Calculations on Cl atom transfer from adsorbed SiBrCl₂ to the Si-terminated Mo₅Si₃(110) surface, leaving SiBrCl* with rev-vdW-DF2 yield a length of the breaking Cl-Si bond in the transition state of 2.42 Å, a modulus of the imaginary harmonic frequency of the transition structure on a rigid slab of 17 1/cm, a Bader charge on the adsorbate in the transition state (net) of -0.54 e and a zero-point vibrational energy correction to the forward reaction barrier of -0.02 eV.
With rev-vdW-DF2, we obtain for SiH₂Cl₂* → SiH₂Cl* + Cl* on O-precovered, Si-terminated tetragonal WSi₂(112) (12.9 O/nm²) (lateral cell area: 1.24 nm²) (remark: the barrier may be too high, as the path starts above the reactants' lowest state; the surface itself rearranges; the layer rearranges into a higher form than its reference, and a lower one may exist; may include a further rebuilding of the surface) a length of the breaking Cl-Si bond in the transition state of 2.41 Å, a modulus of the imaginary harmonic frequency of the transition structure on a rigid slab of 174 1/cm, a Bader charge on the adsorbate in the transition state (net) of -0.25 e and a zero-point vibrational energy correction to the forward reaction barrier of -0.03 eV.